Calculated properties

crystal & space group & system & method & result & experiment \\
\hline
Mo$_{2}$Pd (001) & C2/m & slab: large & DFT-r2SCAN & r²SCAN ΔE$_{ads}$(F) -0.10 eV & - \\
Sr5CaSi2O10 & C2/c & - & DFT-HSE06 & mean atomic volume 14.5 A^3/atom & - \\
SbAsSeS$_{2}$ & P2$_{1}$ & - & r²SCAN+D4 & mean atomic volume 26.0 A^3/atom & - \\
Cd2ZnBeSe4 & I-4 & - & the study of doping limits (r²SCAN, against HSE06's band edges) & p-type doping limit above the VBM -0.28 eV; upper limit of the Fermi level under n-type doping, measured down from the CBM -0.22 eV; larger of the n-type and p-type doping limits -0.22 eV & - \\
Zn2SI2 & P3m1 & - & r²SCAN+rVV10 & density 4.98 g/cm^3; decomposition energy ΔE$_{d}$ (compound minus competing phases) 184 meV per atom; atomization energy per atom 2.48 eV/atom & - \\
YNi$_{4}$In (100) & F-43m & - & DFT-r2SCAN & r²SCAN ΔE$_{ads}$(H) -0.69 eV; r2SCAN E$_{ad}$(NH$_{2}$) -0.85 eV; E$_{ads}$(H) − E$_{ads}$(NH$_{2}$) (r²SCAN) 0.16 eV & - \\
Si2O3Cl2 & I-42d & - & DFT-HSE06 & HSE06 conduction-band complexity factor 1; HSE06 electron effective mass along the lightest direction 0.51 m_e; largest principal electron effective mass (HSE06) 0.54 m_e; min[E$_{CB2}$(k) − E$_{CB1}$(k)] for k near the CBM (HSE06) 1.52 eV; assured electron Fermi-surface complexity factor N$_{v}$*K* at the HSE06 level 1; assured m*$_{DOS}$,e (HSE06) 0.51 m_e & - \\
Ge$_{9}$Se$_{2}$ & P-3m1 & - & r²SCAN+rVV10 & E$_{f}$ -0.04 eV/atom & - \\
V$_{5}$B$_{6}$ (112) & I4$_{1}$/amd & - & DFT-r2SCAN & γ$_{surf}$ 3.35 J m-2 & - \\
KLiGdF$_{5}$ & P2$_{1}$/c & - & DFT-HSE06 & calculated direct gap E$_{g}$^dir 9.28 eV & - \\
Al$_{2}$(NH)(NH$_{2}$)N & P2$_{1}$ & - & DFT-r2SCAN & E$_{f}$ -0.95 eV/atom & - \\
Cs$_{2}$SiSb$_{2}$ & C2/c & - & r²SCAN+rVV10 & density 4.37 g/cm^3; atomization energy per atom 2.84 eV/atom & - \\
Ni6SnSb & Pmm2 & - & DFT-r2SCAN & incompressibility 192 GPa & - \\
BaAg$_{16}$In$_{16}$Se$_{16}$S$_{15}$ & P2 & - & HSEsol & E$_{f}$ -0.53 eV/atom & - \\
SiTe & P63mc & - & DFT-HSE06 & calculated electronic band gap 0.00 eV & SiTe (amorphous): optical gap = 1.24 eV (mobility edge to mobility edge transition, pump-probe reflectivity) \\
Li$_{4}$Sr$_{4}$Ga$_{3}$AlN$_{8}$ & P-1 & - & DFT-r2SCAN & mean atomic volume 13.0 A^3/atom & - \\